Compound, Method, Remark, Result
amorphous Zr50Ti30Te20 oxide, r2SCAN with HSE06's shift, a learned potential made the glass, calculated Tauc gap energy E_T 3.95 eV; refractive index at a wavelength of 633 nm 2.210
amorphous Ga10As40S50 (at.%), a learned potential, -, mass per unit volume 3.394 g cm⁻³; number density 38.58 atoms/nm³; ⟨r⟩ 2.646
amorphous SiO1.53N0.313, r2SCAN meta-GGA, a learned potential made the glass, static relative permittivity 4.42
amorphous (Nb2O5)0.9(Bi2O3)0.1, r2SCAN with HSE06's shift, a learned potential made the glass, calculated Tauc gap energy E_T 4.22 eV
"amorphous B10C80N10 (at.%, 3.281 g/cm3)", r2SCAN+rVV10, a learned potential made the glass, Young's modulus 754 GPa; ⟨CN⟩ 3.79; average nearest-neighbor bond length 1.529 Å; formation energy E_f 0.500 eV/atom; hydrostatic pressure 18 GPa
amorphous Ge12Si15Te38Se35, r2SCAN with HSE06's shift, "a learned potential made the glass; this method failed a lab check: Tauc gap, between like materials", calculated Tauc gap energy E_T 1.09 eV
amorphous Ga25Si15Se60, r2SCAN meta-GGA, a learned potential made the glass, static relative permittivity 10.2
amorphous SiO1.455N0.364, r2SCAN meta-GGA, a learned potential made the glass, energy of formation -2.458 eV/atom
amorphous Ge15Sb22Te13S50, r2SCAN meta-GGA, a learned potential made the glass, static relative permittivity 15.3
amorphous Ge10Sb60Te9S21, r2SCAN+rVV10, a learned potential made the glass, density (d) 5.389 g cm⁻³; Young's modulus 29.2 GPa; ⟨CN⟩ 2.87; average nearest-neighbor bond length 2.727 Å; formation energy E_f 0.00485 eV/atom
amorphous H50C33Si17 at 2.087 g/cm³, r2SCAN with HSE06's shift, a learned potential made the glass; this method failed a lab check: refractive index, refractive index at a wavelength of 633 nm 2.110
amorphous Ge6Sb32Se62, r2SCAN+rVV10, a learned potential made the glass, density (d) 5.004 g cm⁻³; Young's modulus 18.0 GPa; ⟨CN⟩ 2.52; average nearest-neighbor bond length 2.585 Å; formation energy E_f -0.193 eV/atom
amorphous Fe39Co31Al10B20, r2SCAN meta-GGA, a learned potential made the glass, density (d) 7.167 g cm⁻³; ⟨CN⟩ 12.2; average nearest-neighbor bond length 2.458 Å; formation energy E_f -0.0572 eV/atom
amorphous Ge26Te50Se24, r2SCAN with HSE06's shift, "a learned potential made the glass; this method failed a lab check: Tauc gap, between like materials", calculated Tauc gap energy E_T 0.860 eV
amorphous (ZnO)0.795(In2O3)0.205, r2SCAN+rVV10, a learned potential made the glass, density (d) 6.092 g cm⁻³; Young's modulus 94.6 GPa; average cation coordination number 4.61; average nearest-neighbor bond length 2.053 Å; formation energy E_f -1.62 eV/atom
a-Si0.7Al0.18B0.12OxNy (N/(N+O) = 0.21), r2SCAN meta-GGA, a learned potential made the glass, static relative permittivity 5.00
amorphous (ZnO)0.81(Ga2O3)0.143(In2O3)0.048, r2SCAN meta-GGA, a learned potential made the glass, static relative permittivity 12.5
amorphous La50Sc50 oxynitride with 10% N, r2SCAN meta-GGA, a learned potential made the glass, static relative permittivity 26.5
amorphous As50Ga17Te33, r2SCAN with HSE06's shift, "a learned potential made the glass; this method failed a lab check: Tauc gap, between like materials", calculated Tauc gap energy E_T 0.814 eV
amorphous (ZrO2)0.726(Nb2O5)0.217(La2O3)0.057, r2SCAN meta-GGA, a learned potential made the glass, static relative permittivity 24.5
amorphous Si80Al20 oxide, r2SCAN with HSE06's shift, a learned potential made the glass, calculated Tauc gap energy E_T 7.05 eV; refractive index at a wavelength of 633 nm 1.480
amorphous (SiO2)0.649(B2O3)0.182(Li2O)0.169, r2SCAN with HSE06's shift, a learned potential made the glass, calculated Tauc gap energy E_T 7.19 eV; refractive index at a wavelength of 633 nm 1.497
amorphous Si10Sb28Se57S5, r2SCAN with HSE06's shift, a learned potential made the glass, refractive index at a wavelength of 1550 nm 2.784
amorphous (SiO2)0.773(K2O)0.184(P2O5)0.043, r2SCAN meta-GGA, a learned potential made the glass, static relative permittivity 5.17